| crystal | symmetry | case | theory | remark | result |
|---|---|---|---|---|---|
| SrMg$_2$Ag | Cmcm | Ag–Mg antisite pair, charge: 0 | DFT-r2SCAN | - | defect formation energy E$_{form}$ of a closely spaced antisite pair 0.88 eV |
| V$_3$Si$_{0.5}$Sn$_{0.5}$ | Pm$\bar{3}$n | statistically disordered mixed crystal | DFT-r2SCAN | - | volume per atom 14 Å³ per atom |
| Ni$_3$Cu(0001) | P$\bar{6}$m2 | terminated by Ni over Ni and Ni and, on the other side, terminated by Cu over Ni | DFT-r2SCAN | - | average surface energy 1.80 J/m^2; tensile surface stress averaged over both faces and all in-plane directions 2.0 N/m |
| 4H-SiC | - | B-for-Si substitution, Wyckoff position 2b at (1/3, 2/3, 0.25), growth conditions that minimize the defect formation energy | r2SCAN with HSE06 band edges | - | defect formation energy of the 0 charge state for E$_F$ at the valence band edge 2.79 eV; defect formation energy of the -1 charge state for E$_F$ at the valence band edge 2.94 eV |
| BiI$_3$ | P$\bar{3}$1m | Cr-for-Bi substitution, equilibrated with the crystal's decomposition phases | r2SCAN+rVV10 with HSE06 band edges | - | E$_{form}$ (E$_F$ at midgap) 0.27 eV |
| Y$_2$Cu$_2$O$_5$(0 0 1) | Pna2$_1$ | terminated by a half layer of O over Cu | DFT-r2SCAN | - | average surface energy 1.07 J/m^2; surface LUMO depth below the bulk conduction band minimum 0.89 eV; tensile surface stress averaged over both faces and all in-plane directions -0.8 N/m |
| Al$_2$SiTe | I$\bar{4}$2d | Mn-for-Al substitution, growth conditions most conducive to defect formation | r2SCAN+rVV10 with HSE06 band edges | further charges may be stable | E$_{form}$ (E$_F$ at midgap) 1.83 eV |
| AuCu4Er (100) surface | F-43m | terminated by a half layer of Au over 2 Cu | DFT-r2SCAN | - | outward relaxation of surface Au atoms relative to the slab center -0.34 angstrom |
| AlSbAs (As fraction 0.636) | F$\bar{4}$3m | statistically disordered mixed crystal | DFT-HSE06 | - | calculated E$_g$ (with SOC) 1.68 eV; calculated bowing parameter b of the energy gap 0.84 eV |
| Ba$_2$Nb$_{15}$O$_{32}$ | R$\bar{3}$ | neutral Ba vacancy, barium chemical potential at its upper limit | DFT-r2SCAN | - | E$_f$ (unrelaxed) 5.74 eV |
| CaCu$_2$O$_3$(0 0 1) | Pmmn | terminated by Ca over O | DFT-r2SCAN | The ionisation energy lies outside the usual range, so it may be wrong | outward relaxation of surface Ca atoms relative to the slab center -0.23 angstrom |
| Cu3Au-type MnNi$_3$(1 1 0) | - | terminated by 2 Ni over MnNi | DFT-r2SCAN | - | WF 4.3 eV |